formula; case; method; remark; result
pristine Ru(0001); "reaction [C4H9S]* + MoCl5 → Cl* + [C4H9S]MoCl4 at a full inhibitor layer of butanethiol (bound by BuSH → C4H9S* + ½ H2; 5.7 per nm²), 1.57 nm² cell, gas at 10 Pa"; transition-state theory on r2SCAN+rVV10; "not checked against measurements; each molecule is taken to wait as the bound ion; from a constrained structure, not a true saddle; the adsorbed precursor is ionized, so this holds only at about one per cell; the top may be a constrained point on the way into the layer; with estimated vibrations"; "base-10 logarithm of the Arrhenius A factor for reaction from the adsorbed precursor state in s⁻¹ at 400 °C 12.2; log10 of the forward rate constant from the adsorbed state (s⁻¹) at 400 °C -4.0"
(101) face of α-cristobalite (SiO2) bearing 4.9 silicon–hydrogen bonds per square nanometer; reaction MoOCl4 → MoOCl4* (with its Mo=O added across a bond of the surface's Si, which opens), 1.63 nm² cell, gas at 10 Pa; transition-state theory on r2SCAN+rVV10; "this method missed its lab check on sticking probabilities; with estimated vibrations"; "base-10 logarithm of the Arrhenius A factor for reaction from the adsorbed precursor state in s⁻¹ at 250 °C 12.2; log10 of the forward rate constant from the adsorbed state (s⁻¹) at 250 °C -2.7"